First-principles data

| Formula | System | Theory | Remark | Fermi contact term of the ⁶⁹Ga nucleus [MHz] | Smallest-magnitude ⁶⁹Ga A-tensor principal value [MHz] | ⁶⁹Ga hyperfine principal value (intermediate in magnitude) [MHz] | Gallium-69 principal hyperfine parameter A of largest magnitude [MHz] |
|---|---|---|---|---|---|---|---|
| amorphous Ga2O3 | Ga atom (neighbours O at 1.90, 1.94, 1.95, 1.97 and 1.98 Å; nearest metal Ga at 2.76 Å; 4.47 Å from the defect) at an O vacancy (charge +1; the missing O was bonded to 3 Ga; nearest metals Ga at 1.9 Å, Ga at 2.3 Å, Ga at 2.9 Å, Ga at 3.2 Å and Ga at 3.5 Å) | HSE06 on r2SCAN geometries | not checked against measurements; a learned potential made the glass; this method's Ga and In couplings were 30 to 70% too small in two measured radicals; the isotropic part lacks core polarization; this form is never the stable one in HSE06 | 20.1 | 19.5 | 19.8 | 20.9 |
| InGaZnO4 in the amorphous phase | Ga atom (neighbours O at 1.83, 1.86, 1.87 and 2.16 Å; nearest metal Zn at 2.70 Å; 1.83 Å from the defect) at an O vacancy (charge +1; the missing O was bonded to 1 Ga and 2 Zn; nearest metals Zn at 1.8 Å, Ga at 1.8 Å, Zn at 2.3 Å, Zn at 2.6 Å and Zn at 3.2 Å) | LAK on r2SCAN geometries | not checked against measurements; a learned potential made the glass; it may ionize in a larger cell; the isotropic part lacks core polarization; this form is never the stable one in HSE06 | 728 | 690 | 692 | 802 |
| amorphous Ga-Zn oxide (Ga:Zn = 5:1) | Ga atom (neighbours O at 1.84, 1.87 and 1.92 Å; nearest metal Ga at 2.98 Å; 1.61 Å from the defect) with the most spin in its sphere at an O vacancy (charge +1; the missing O was bonded to 2 Ga and 1 Zn; nearest metals Ga at 1.6 Å, Zn at 2.0 Å, Ga at 2.5 Å, Ga at 2.8 Å and Ga at 3.2 Å) | r²SCAN | not checked against measurements; a learned potential made the glass; this method's Ga and In couplings were 30 to 70% too small in two measured radicals; the isotropic part lacks core polarization; this form is never the stable one in HSE06 | 2942 | 2863 | 2865 | 3098 |